DFT results

With HSE06, we obtain for B on Al's site next to Mg on Al's site in wurtzite AlN (space group P63mc) (charge 0, spin 1/2, about Cs symmetry, nucleus: Al with 4 N at 1.89 to 1.90 Å, 4.6 Å from the atom with the most spin, mean of 2 alike) (remark: the isotropic part lacks core polarization) an isotropic ²⁷Al hyperfine coupling a of 3.54 MHz and an axial ²⁷Al hyperfine coupling b (A∥ = a + 2b) of 1.12 MHz. With HSE06, we obtain for C on O's site next to Si on Al's site in alpha-Al2O3 (space group R-3c) (charge 0, spin 1/2, about C1 symmetry, nucleus: Al with 5 O at 1.87 to 2.05 Å and 1 C at 2.04 Å, 2.04 Å from the atom with the most spin) (remark: the isotropic part lacks core polarization) an isotropic ²⁷Al hyperfine coupling a of 66.4 MHz and an axial ²⁷Al hyperfine coupling b (A∥ = a + 2b) of 7.33 MHz.